Computed values

[rVV10] IrSeF in R3m: max. Γ phonon freq. (computed cell) = 306.9 cm^-1
[HISS] rock-salt AlP in Fm-3m: max. Γ phonon freq. (computed cell) = 294.8 cm^-1